Calculated properties

[DFT-r2SCAN] Ga5P4As in I-4m2: transverse acoustic velocity v_T in polycrystalline form = 3.594 km/s, θ_D from the mean sound velocity = 431.4 K
[MACE-MPA-0 (machine-learned potential)] CsRb3TlBr5 in P1, no. 1: transverse acoustic velocity v_T in polycrystalline form = 1.273 km/s, θ_D from the mean sound velocity = 120.0 K
[DFT-r2SCAN] MgRuSi2O6 in C2/m, no. 12: transverse acoustic velocity v_T in polycrystalline form = 3.163 km/s, θ_D from the mean sound velocity = 480.9 K
[DFT-r2SCAN] Cs4H4TeSSe2 in Cm, no. 8: transverse acoustic velocity v_T in polycrystalline form = 1.051 km/s, θ_D from the mean sound velocity = 107.0 K